Calculated properties

crystal & symmetry & case & method & result \\
\hline
monoclinic Cr₃S₄(100) surface & - & - & r²SCAN & work function 5.93 eV \\
YAg16In15Se16S16 & C2 & (021) surface & r²SCAN & surface energy 0.43 J/m² \\